Simulation summary

r2SCAN+U gives Cs3 Ni1 O4 in I-42m a volume of 24 Å³/atom.

HSEsol predicts that Y2SnTe3 in P-4m2 has a theoretical band gap of 0.0 eV.

r2SCAN+U+rVV10 predicts that Mn2SiO4 olivine has a density of 4.16 g/cm³ and an energy above competing phases of -26 meV/atom. In the lab, it shows a density of 4.04 g/cm³ (olivine).

r2SCAN predicts that Os1 W3 in Pm-3n has a volume of 16 Å³/atom.

r2SCAN predicts that ordered Ba0.5Sr0.5CoO3 in P4/mmm has a largest atomic moment of 2.29 μB, a magnetisation of 0.62 T, a size of the spin polarisation at Fermi level of 60 % and a lead of parallel spins over the best other order of 13 meV per magnetic atom.

r2SCAN+rVV10 predicts that inverse spinel CuFe2O4 in Imma has a largest atomic moment of 3.97 μB and a magnetisation of 1.73 T. Experiment gives CuFe2O4 (tetragonal spinel, I41/amd) a saturation magnetisation of 0.17 T (298 K, slow cooled).

r2SCAN predicts that NaCrHfTe4 in Cm has a largest atomic moment of 3.19 μB, a magnetisation of 0.00 T and a lead of parallel spins over the best other order of -9 meV per magnetic atom.

DD-r2SCANH with spin-orbit coupling gives F1 O3 P1 Rb2 in Pnma an excess of the least direct gap over the band gap by DD-r2SCANH of 0.00 eV.

r2SCAN+U predicts that Mn1 O3 Te1 in Cc has a density of 4.90 g/cm³ and an energy above competing phases of 80 meV/atom.

r2SCAN gives B2 Mn1 V2 in P4/mbm a density of 6.43 g/cm³, an energy above competing phases of 47 meV/atom, a cohesive energy of 5.68 eV/atom and a states at Fermi level of 0.57 per eV per atom.

r2SCAN+U predicts that Cr2 O3 in C2/c has a net magnetic moment of 0.0 μB/atom.

r2SCAN predicts that In1 Mg1 Ru4 Zr2 in P4/mmm has a formation energy of -0.4 eV/atom.

r2SCAN predicts that Ba1 Cu2 O4 in I4_1/a has a density of 5.87 g/cm³, an energy above competing phases of 42 meV/atom and a cohesive energy of 4.43 eV/atom.

r2SCAN predicts that ordered HfGe0.5Si0.5O4 in I-4 has a theoretical band gap of 5.2 eV.

r2SCANh predicts that elpasolite K2NaAlH6 has a net magnetic moment of 0.0 μB/atom.

r2SCAN predicts that Ir6 Mn6 W1 in I4/mmm has a volume of 14 Å³/atom.

a learned potential, quasi-harmonic to first order, on a structure that the potential relaxed and DFT didn't gives Cr3Ir4O14 in P42/mnm a thermal expansion along c at 300 K by a learned potential of 2.4 10⁻⁶/K.

r2SCAN gives B4 Ge2 Lu3 Ru9 in P6/mmm a shear modulus of 73.6 GPa and a Young's modulus of 198 GPa.

r2SCAN predicts that NaBS2O8 in I-4 has an electronic permittivity by r2SCAN of 2.40.

PBE gives Co1 Ga3 Nd3 Ni2 in P-62m (remark: 4f moments left out) a net magnetic moment of 0.0 μB/atom.

r2SCAN gives Li2MnOS in Pmma a density of 3.18 g/cm³, an energy above competing phases of 12 meV/atom and a cohesive energy of 4.09 eV/atom.

PBE gives K2 S5 Sn2 in C2/c a volume of 28 Å³/atom.

r2SCAN predicts that Bi2 Cd1 in I4_122 has a formation energy of 0.0 eV/atom.

PBE gives Fe1 H6 Hf1 Na1 in F-43m a net magnetic moment of 0.0 μB/atom.